Crystal  Space group  System  Theory  Remark  Maximum local spin moment [μB]
Cs2AgCuBr6  I4/mmm  Ba substituting for Cs, 12.5% Ba  DFT (r2SCAN)  -  0.169
triclinic HMnCl3  P-1, #2  two-dimensional crystal, 2 layers  DFT-LDA  not the ground state  4.578
cubic monocalcium silicate perovskite  Pm-3m, #221  Mo_Si, 1 in 8  r2SCAN+rVV10  doubtful: differences from other cells or methods may come from unequal k-meshes, smearings or other settings  1.162
Mn2V3O8  C2/m  -  hybrid DFT (HSE06)  -  4.549